Computed values

[DFT (r2SCAN)] Zn4AuCa2Si3 [No. 115], neutral vacancy on the Si sublattice, Wyck. 1b, frac. coords. 0.5 0.5 0, Si-rich environment (remark: ends as Zn on Si's site beside a vacancy of Zn): formation enthalpy = 0.8 eV
[r2SCAN+U] (010)-oriented Ni2MgO3 surface [No. 71], Ni2MgO3-terminated, with Ni2MgO3 beneath, from the bulk band edges: conduction band minimum below the vacuum level = 1.5 eV